DFT results

Formula, System, Theory, Remark, Result
hydroxylated monoclinic HfO₂(1̄11) slab with a terminal OH density of 2.3 nm⁻² and a bridging OH density of 2.3 nm⁻², "reaction O-H* + MoCl5 → O-MoCl4* + HCl at a full inhibitor layer of (dimethylamino)trimethylsilane (bound by SiMe3(NMe2) + H* → SiC3H9* + C2H7N; 3.1 per nm²), less one molecule per cell,, simulation cell cross-section 1.31 nm²", rev-vdW-DF2//r2SCAN+rVV10, "not checked against measurements; from a constrained structure, not a true saddle; the reference layer relaxed to a lower form", "TS energy relative to separated reactants -0.52 eV; barrier height measured from the adsorbed state 0.44 eV; change in transition-state energy due to the inhibitor (inhibited − uninhibited, most favorable site on each) 0.96 eV"
"Ru (0001), bare", "reaction Hf(MeCp)2Me(OMe) → C14H19HfO* + H* (by C-H scission; Hf(MeCp)2Me(OMe) = methoxo(methyl)bis(methylcyclopentadienyl)hafnium), simulation cell cross-section 1.01 nm²", rev-vdW-DF2//r2SCAN+rVV10, r2SCAN+rVV10 missed its lab check on barriers; crowded by its periodic images; other bonds change too, TS energy relative to separated reactants -1.73 eV
clean TiN(100), "reaction [C6H6N]* + RuCpEt(CO)2 → [C6H6N]Ru(C5H5)Et(CO)* + CO (RuCpEt(CO)2 = dicarbonyl(cyclopentadienyl)(ethyl)ruthenium) at a full inhibitor layer of aniline (bound by aniline → C6H6N* + ½ H2; 4.5 per nm²), less one molecule per cell,, simulation cell cross-section 1.78 nm²", optB88-vdW//r2SCAN+rVV10, "not checked against measurements; from a constrained structure, not a true saddle", TS energy relative to separated reactants 2.36 eV; barrier height measured from the adsorbed state 3.36 eV
amorphous SiO₂ with 4.1 OH per 100 Å² of surface, "reaction [C2H3O2]* + RuCpEt(CO)2 → [C2H3O2]Ru(C5H5)Et(CO)* + CO (RuCpEt(CO)2 = dicarbonyl(cyclopentadienyl)(ethyl)ruthenium) at a full inhibitor layer of acetic acid (bound by AcOH + OH* → C2H3O2* + H2O; 3.4 per nm²), simulation cell cross-section 1.45 nm²", r2SCAN+rVV10, not checked against measurements; an unconfirmed saddle; one patch of a glass that a learned potential made; the slab has a lower form, TS energy relative to separated reactants 1.76 eV; barrier height measured from the adsorbed state 2.49 eV
"Cu (111), bare", "reaction [C5H7O2]* + Ru(chd)(CO)3 → [C5H7O2]Ru(chd)(CO)2* + CO (Ru(chd)(CO)3 = tricarbonyl(1,3-cyclohexadiene)ruthenium) at a full inhibitor layer of acetylacetone (enol) (bound by Hacac → C5H7O2* + ½ H2; 2.7 per nm²), less one molecule per cell,, simulation cell cross-section 1.48 nm²", optB88-vdW//r2SCAN+rVV10, "not checked against measurements; from a constrained structure, not a true saddle", TS energy relative to separated reactants 0.05 eV; barrier height measured from the adsorbed state 1.11 eV
"W (110), bare", "reaction HfCl4 → HfCl3* + Cl* at a full inhibitor layer of phenylphosphonic acid (bound by PhPO3H2 → PC6H6O3* + ½ H2; 2.0 per nm²), simulation cell cross-section 1.48 nm²", optB88-vdW//r2SCAN+rVV10, not checked against measurements, "TS energy relative to separated reactants -0.56 eV; barrier height measured from the adsorbed state 0.77 eV; change in transition-state energy due to the inhibitor (inhibited − uninhibited, most favorable site on each) 1.88 eV; E(adsorbed products) − E(separated reactants) -1.03 eV"